First-principles data

1. Ta2Se (P4/nmm), Ru substituting for Ta (13-fold site), 1 in 16: r2SCAN+rVV10 substitutional energy 0.5 eV
2. ScPt2In (Fm-3m), (110) surface, 9.2 Å film: HSE06 D(E) averaged from about 0.2 eV below to about 0.2 eV above E_F 0.288 states/eV per atom
3. SnFe5 (P-3m1), (10-10) surface, film thickness 3.5 Å: PBEsol total magnetic moment per atom 2.2 μB/atom
4. CaP2N4 (Cc), neutral missing nitrogen atom (site 2 of 4), supercell size: 28 atoms: HSE06 theoretical largest gap near E_F 1.831 eV, theoretical electronic gap between occupied and empty levels 1.440 eV, total spin moment m_s of the cell 1 Bohr magnetons, largest local magnetic moment (spin contribution) 0.186 Bohr magnetons
5. Zn3Zr2Sc (P4/mmm), neutral missing zinc atom (next to 4 Sc and 4 Zr), supercell size: 24 atoms: r²SCAN mean radial displacement of the defect's first coordination shell (positive outward) -0.057 Å, largest displacement magnitude among host-lattice atoms 0.084 Å
6. Y2MgGeO6 (R-3): optB86b-vdW (remark: doubtful: it includes the strain energy of another functional's geometry) enthalpy of formation -3.1 eV per atom
7. NbAlO4 (F-43m), neutral missing aluminum atom, 24-atom cell, chemical potentials of the pure elements: PET-OMat-S (machine-learned potential) formation energy 14.0 eV
8. AuPt2Fe, (11-20) film, ~8 Å thick, outermost Au replaced by Ag: HSE06 theoretical energy band gap 0.0 eV